With r2SCAN on r2SCAN+rVV10 geometries, we obtain for a Pca2_1 HfO2 (001) slab in vacuum (6 cation layers) (polar axis along c, 1×2 cell of 52 Å² with 2 In on Hf sites in the middle layers, 1 O vacancy, and 2 each of OH⁻ added on the positive face and H⁺ on the negative face) (remark: not checked against measurements) a solution energy (taking up bixbyite In2O3 and giving off monoclinic HfO2) of 0.115 eV per In.